First-principles data

an extra Ni atom in amorphous La2O3, charge +2, mean over cells / HSE06 on r2SCAN geometries (remark: not checked against measurements; a learned potential made the glass; an electronic state is unsure; may be too low, as a lower state was found) / activation barrier for moving 10 Å from the ground-state site 2.87 eV
interstitial Ti in amorphous HfAl2O5, charge +4, mean over cells / PBEsol on r2SCAN geometries (remark: not checked against measurements; a learned potential made the glass; a lower path may be missing) / activation barrier for moving 10 Å from the ground-state site 4.58 eV